First-principles data

According to r2SCAN with half a core hole, a hydroxyl's O at interstitial H (charge +1) in low-density amorphous InGaZnO₄ (5.24 g/cm³) (remark: such values missed their lab check; a learned potential made the glass; some sites aren't minima in HSE06; some sites include a lasting rearrangement of the glass) has a shift in the O K-edge onset energy relative to the same atom in the defect-free structure, highest value among 16 sites of 2.75 eV, a 1σ scatter of the energy shift of the O K-edge XAS onset over 16 sites of 0.29 eV, an O K-edge onset shift relative to the same atom without the defect, averaged over the 3 sites bonded to 1 Ga and 1 Zn of 1.94 eV, an O K-edge onset shift relative to the same atom without the defect, averaged over the 3 sites bonded to 2 In and 1 Zn of 2.33 eV, an O K-edge onset shift relative to the same atom without the defect, averaged over the 3 sites bonded to 1 In and 1 Ga of 2.23 eV and an O K-edge onset shift relative to the same atom without the defect, averaged over the 3 sites bonded to 1 In and 2 Zn of 2.48 eV.